Calculated properties

- zinc-blende GaAs in F-43m, Ga on As's site next to Zn on Ga's site, charge 0, spin 1/2, about Cs symmetry, nucleus: As with 4 Ga at 2.45 to 2.46 Å, 4.02 Å from the atom with the most spin, mean of 2 alike: DD-PBE0 on HSE06 geometries (remark: probably depends on the cell's size; the sign means little, as η is near 1) quadrupole coupling eQVzz/h of ⁷⁵As 16.6 MHz